First-principles data

[HSE06] Mg6SnSiNF in F-43m, -0.8% uniaxial strain along [111]: elastic strain energy = 0.377 meV per atom, uniaxial stress (tension positive) = -0.934 GPa
[PBEsol] As1 At3 P2 Sr6 in C2/m, no. 12, uniaxial strain ε = +2% along [100]: elastic strain energy = 2.050 meV per atom, uniaxial stress (tension positive) = 0.970 GPa
[LDA] Al2 Cr1 Fe5 in I4/mmm, no. 139, uniaxial strain ε = -2.4% along [001]: elastic strain energy = 3.769 meV per atom, uniaxial stress (tension positive) = -4.963 GPa
[r²SCAN] Ga2 S2 Te1 in I4₁md, no. 109, uniaxial strain ε = +0.5% along [100]: elastic strain energy = 0.092 meV per atom, uniaxial stress (tension positive) = 0.307 GPa
[r²SCAN] As1 Ga5 N2 P2 in Imm2, no. 44, uniaxial strain ε = -2% along [010]: elastic strain energy = 3.868 meV per atom, uniaxial stress (tension positive) = -3.706 GPa
[MACE-MPA-0 (machine-learned potential)] Ti2P2O9 in P21/c, -0.8% uniaxial strain along [010]: elastic strain energy = 0.210 meV per atom, uniaxial stress (tension positive) = -0.526 GPa
[PET-OMat-S (machine-learned potential)] Cd1 Hg4 Mg1 S6 in Cm, no. 8, uniaxial strain ε = +0.8% along [100]: elastic strain energy = 0.241 meV per atom, uniaxial stress (tension positive) = 0.372 GPa
[SevenNet-0 (machine-learned potential)] Ni3CuAl6 in P3m1, +2.25% shear strain between [1-100] and [0001]: elastic strain energy = 0.758 meV per atom, stress in shear = 0.768 GPa
[PET-OMat-S (machine-learned potential)] B4 Ni1 in R-3m, no. 166, +0.8% (0001) biaxial strain: elastic strain energy = 1.189 meV per atom, average of the two in-plane principal stresses (tension taken as positive) = 3.257 GPa
[PET-MAD-S 1.6 (machine-learned potential)] Be2 S7 Zn5 in R3m, no. 160, +3% (0001) biaxial strain: elastic strain energy = 15.96 meV per atom, average of the two in-plane principal stresses (tension taken as positive) = 4.490 GPa
[MACE-MPA-0 (machine-learned potential)] Ba3 Cr1 O9 Ta2 in P-3m1, no. 164, uniaxial strain ε = -1% along [0001]: elastic strain energy = 0.796 meV per atom, uniaxial stress (tension positive) = -1.850 GPa
[rVV10] C₁₄H₁₈Ag₂Cl₄N₂ in C2/m, no. 12, +1.5% (001) biaxial strain: elastic strain energy = 0.454 meV per atom, average of the two in-plane principal stresses (tension taken as positive) = 0.408 GPa
[PBEsol] Cd5HgS3Te3 in Cm, -0.8% biaxial strain in the (001) plane: elastic strain energy = 0.868 meV per atom, average of the two in-plane principal stresses (tension taken as positive) = -0.503 GPa
[r²SCAN] H1 Li2 P1 S4 in P1, no. 1, uniaxial strain ε = -2% along [100]: elastic strain energy = 0.651 meV per atom, uniaxial stress (tension positive) = -0.474 GPa
[r²SCAN] Rh3 Zn1 in Imm2, no. 44, +1.5% (100) biaxial strain (remark: doubtful): elastic strain energy = 8.102 meV per atom
[MACE-MPA-0 (machine-learned potential)] Se4 Sn3 in C2/m, no. 12, -3% biaxial strain parallel to (001), zero out-of-plane strain: elastic strain energy = 12.27 meV per atom, average of the two in-plane principal stresses (tension taken as positive) = -2.340 GPa
[PET-OMAD-S+D3(BJ) (machine-learned potential)] Cd2 S2 Se3 Te1 Zn4 in Cm, no. 8, uniaxial strain ε = -2% along [001]: elastic strain energy = 1.806 meV per atom, uniaxial stress (tension positive) = -1.215 GPa
[PET-MAD-S 1.6 (machine-learned potential)] Cd1 Hg1 S4 Zn2 in I-42m, no. 121, uniaxial strain ε = +1% along [001]: elastic strain energy = 0.292 meV per atom, uniaxial stress (tension positive) = 0.411 GPa
[PET-OMAD-S (machine-learned potential)] As3 Ga2 K2 in P2₁/c, no. 14, uniaxial strain ε = +2.25% along [100]: elastic strain energy = 2.291 meV per atom, uniaxial stress (tension positive) = 1.250 GPa
[PET-OMat-S (machine-learned potential)] Eu1 Ge1 Li2 S4 in I-42m, no. 121, +0.75% (100) biaxial strain: elastic strain energy = 0.578 meV per atom, average of the two in-plane principal stresses (tension taken as positive) = 0.578 GPa
[vdW-DF-cx] Ba2 Hf1 O1 S3 in Immm, no. 71, +1% (001) biaxial strain: elastic strain energy = 2.999 meV per atom, average of the two in-plane principal stresses (tension taken as positive) = 1.960 GPa
[SevenNet-0+D3(BJ) (machine-learned potential)] Ba1 O6 Sr1 Zr2 in Amm2, no. 38, +2% biaxial strain parallel to (100), zero out-of-plane strain: elastic strain energy = 12.61 meV per atom, average of the two in-plane principal stresses (tension taken as positive) = 6.307 GPa
[SevenNet-0 (machine-learned potential)] In3 Pt2 in P-3m1, no. 164, uniaxially strained by -3% along [11-20], zero transverse strain: elastic strain energy = 8.386 meV per atom, uniaxial stress (tension positive) = -4.371 GPa
[PBEsol] Sc2 Se2 Te1 in Immm, no. 71, -1% (001) biaxial strain: elastic strain energy = 2.047 meV per atom, average of the two in-plane principal stresses (tension taken as positive) = -1.292 GPa
[r²SCAN] Fe1 Ga2 Ti2 in P4/mbm, no. 127, -3% (001) biaxial strain (remark: doubtful): elastic strain energy = 18.31 meV per atom, average of the two in-plane principal stresses (tension taken as positive) = -6.451 GPa
[rev-vdW-DF2] AlGa3Te3Se in Cm, +1% biaxial strain in the (001) plane: elastic strain energy = 1.423 meV per atom, average of the two in-plane principal stresses (tension taken as positive) = 0.835 GPa
[rigid-ion Morse (force field)] CaSnO3 in R-3, +1.5% shear strain between [1-100] and [11-20]: elastic strain energy = 0.642 meV per atom, stress in shear = 1.028 GPa
[PBEsol] PbGe2Si5 in Pmm2, +1.2% uniaxial strain along [001]: elastic strain energy = 0.879 meV per atom, uniaxial stress (tension positive) = 1.110 GPa
[PET-OMAD-S (machine-learned potential)] Cu3 Se2 in R32, no. 155, +1.2% (0001) biaxial strain: elastic strain energy = 1.132 meV per atom, average of the two in-plane principal stresses (tension taken as positive) = 0.993 GPa
[PBEsol] chalcopyrite silver aluminium diselenide, +0.5% (001) biaxial strain: elastic strain energy = 0.199 meV per atom, average of the two in-plane principal stresses (tension taken as positive) = 0.273 GPa
[r²SCAN+D3(BJ)] rhombohedral Bi2Se3 in R-3m, +1.5% uniaxial strain along [1-100]: elastic strain energy = 1.304 meV per atom, uniaxial stress (tension positive) = 0.978 GPa
[PBEsol] MgIn2HfO6 in R-3, -1.5% uniaxial strain along [1-100], other dimensions held: elastic strain energy = 2.573 meV per atom, uniaxial stress (tension positive) = -4.066 GPa